DFT results

Calculations on LiMgAuSn (space group F4̄3m, No. 216) with DFT-PBEsol yield a N(E) within ~0.2 eV of EF of 0.172 states/eV per atom and an avg. Fermi velocity vF of 8.106 10⁵ m/s. When YNbO4 (C2/c) is measured, the band gap is 4.1 eV. Calculations on YNbO₄ (space group P4̄m2, No. 115) with HSEsol yield a theoretical minimum vertical band gap of 3.458 eV. Calculations on L12 Ni₃Al with DFT-r2SCAN yield a mean atomic volume of 11.0 Å3/atom. With MACE-MPA-0 (machine-learned potential), we obtain for Mo₄FeSe₈ (space group F4̄3m, No. 216) a bulk modulus B of 84 GPa. Calculations on Ge₇Sn (space group Amm2, No. 38) with DFT-PBEsol (remark: doubtful) yield a N(E) within ~0.2 eV of EF of 0.043 states/eV per atom. Calculations on Ru₂CoNiSi₈ (space group R3m, No. 160) with SevenNet-l3i5 (machine-learned potential) yield a wavenumber of the lowest-lying optical phonon at the Brillouin zone centre (negative if imaginary) of 71.73 1/cm. Calculations on Sn₂S₃Se (space group P6̄m2, No. 187) with PBE+D3(BJ) yield a mass density of 5.126 g/cm³, an average nearest-neighbor distance of 2.675 angstrom, a lattice parameter a of 3.655 angstrom, a unit cell dimension c of 23.10 angstrom and a mean Sn-site bond distance (CN = 6) of 2.677 angstrom. With DFT-PBEsol, we obtain for InPOF₅ (space group C2/m, No. 12) a mass density of 3.769 g/cm³, an average nearest-neighbor distance of 1.759 angstrom, a lattice parameter a of 8.774 angstrom, a lattice parameter b of 6.756 angstrom, a unit cell dimension c of 8.292 angstrom and a conventional-cell β of 113.0 °.